DFT results

Formula & Space group & Theory & Computed band gap [eV] \\
\hline
Ru2IrCo & P3m1 & GGA-PBE & 0.0 \\